According to transition-state theory on HSE06-D3(BJ)//r2SCAN+rVV10 with a ωB97M-V cluster correction, the reaction Ge2H6(g) + Cl* → GeH3* + GeH3Cl(g) (exchange with a surface group; the two bonds swap partners) at a surface Si atom that is rebonded to a step on stepped Si(001)-2x1:Cl surface, SB steps, rebonded edge structure (periodic surface cell, 4.73 nm²) (remark: not checked against measurements) has a log10(k/s⁻¹) from the adsorbed state at 800 °C of 1.4 and a log10(k/s⁻¹) from the adsorbed state at 1000 °C of 3.1.
At the r2SCAN with semicore states level, an O atom (bonded to 2 In and 1 Zn at 1.87 to 2.32 Å) in amorphous indium gallium zinc oxide with an atomic ratio of In:Ga:Zn = 10:1:1 (melt-quench model no. 1, without defects) (remark: such values missed their lab check; a learned potential made the glass) shows a ¹⁷O quadrupolar coupling constant C_Q of 5.25 MHz.
At the HSE06-D3(BJ)//r2SCAN+rVV10 level, the etch step (*Ge)(*GeH)2GeH + HF(g) → (*GeH)2GeHF + *GeH (HF breaking the Ge-Ge back bond) on Ge(110) with a single hydrogen atom chemisorbed on each first-layer germanium atom (supercell cross-section 1.36 nm²) (remark: not checked against measurements) shows an energy of adsorption before reaction (negative = favourable) of -0.13 eV and a relative energy of the product (separated reactants = 0) of 0.39 eV.
According to LAK + Landauer transport, the fcc Rh(111) / ~10 Å melt-quenched TiN / fcc Rh(111) junction (lowest-energy one of 3 small samples, layers from the bottom up, close-packed rows in parallel, electrodes twinned) (remark: the same calculation in r2SCAN missed its lab check on sharp joins of pure metals; a learned potential made the glass; the film is partly ordered) has a resistance–area product (RA) of 5.59 fΩ m², a mean probability of electron backscattering at the interface of 92.6 % and an area-normalised Landauer conductance, G/A of 0.1656 ×10¹⁵ S/m².
According to PBEsol on r2SCAN geometries, Pb on Ru's site at the coherent twin boundary on (111) in Ru [Fm-3m] (remark: not checked against measurements; the reference site may not be converged) has a ΔE_seg (site adjacent to the fault plane, nearest position, negative = segregation favored) of 0.541 eV and a minimum segregation energy among sites near the fault, negative if attractive of -0.047 eV.
At the r2SCAN+rVV10 level, layered hexagonal (held flat) GaN with Be on 6.25% of the cation sites and compensating vacancies on 2.08% of the N sites (stress-free, one quasi-random Ga45Be3N47 cell) shows an average volume per cation of 21.84 Å^3 and a c/a of 1.421.
At the G₀W₀@r2SCAN + r2SCAN relaxation energies level, the Be_Y defect in cubic yttrium oxide [Ia3̄] (8a site, CN = 6 (O), d_avg = 2.28 Å) (remark: the host's gap may be too narrow; the carriers probably lie mostly on the host's atoms; not converged with the cell's size; not checked against measurements) shows a (3+/2+) CTL above the VBM of 1.21 eV.
According to PW6B95-D3(BJ)//ωB97X-D3(BJ), an intermediate of the gas-phase ligand exchange Ir(acac)(cod) + Si2H6 → IrH(cod) + CH3C(O)CHC(CH3)OSiH2SiH3 (singlet, whose only reacting bonds are the old Ir-O and the new Ir-H; acac: acetylacetonate, cod: 1,5-cyclooctadiene) (remark: not checked against measurements) has an enthalpy relative to the separated reactants at 298 K of -46.1 kJ mol⁻¹.
At the r2SCAN+rVV10 level, tetragonal (P42/nmc) Hf0.5Zr0.5O2 with Al on 6.25% of the cation sites and compensating vacancies on 1.56% of the O sites (clamped to the polar phase's (111) plane at 0% biaxial strain, in its own lowest orientation, one quasi-random Hf15Zr15Al2O63 cell) (remark: the tetragonal cell is distorted, and is tetragonal only on average) shows a Q_Bader(Al), mean of 2.58 e, a Q_Bader(Hf), mean of 2.73 e, a Q_Bader(Zr), mean of 2.70 e and a Q_Bader(O), mean of -1.37 e.
According to r2SCAN with HSE06 band edges, the Ptᵢ defect in magnesium oxide (optimal growth conditions for doping, Pt at 0 eV on a chemical-potential scale where the pure element is 0) (remark: a lower state may be missing; the guest may have taken a host atom's site; an unsure finite-size correction; not checked against measurements) has a defect formation energy of the +4 charge state for EF at the valence band edge of 3.68 eV.
At the r2SCAN on r2SCAN+rVV10 geometries level, an O atom (in ClMoO2; bonded to Mo, and to Hf of the surface) of the adsorbed product of the step N-H* + MoO2Cl2 → N-MoO2Cl* + HCl on amine-functionalized monoclinic HfO₂(001) bearing 3.8 bridging NH₂ and 3.8 bridging OH groups per square nanometer (adsorbate coverage of 0.95 per nm²) (remark: the surface is metastable, as it has a lower form; the product may have lower forms) shows a Bader effective charge of oxygen in the ground state of -1.00 e, a Bader atomic charge q(O) in the core-hole final state, hole charge counted of -0.67 e and an increase in the adsorbate's Bader electron population with the core hole (an overestimate of the charge transfer) of 0.40.
According to scalar-relativistic LDA, a free pair of neutral helium and platinum atoms (state: lowest found, energy reference: free atoms) (remark: not checked against measurements; lacks spin-orbit coupling, which matters here) has a pair potential V(r) at r = 0.6 Å of 139.4 eV, a pair potential V(r) at r = 0.7 Å of 78.87 eV, a pair potential V(r) at r = 0.8 Å of 45.25 eV, a pair potential V(r) at r = 0.9 Å of 25.78 eV, a pair potential V(r) at r = 1 Å of 14.32 eV and a pair potential V(r) at r = 1.1 Å of 7.617 eV.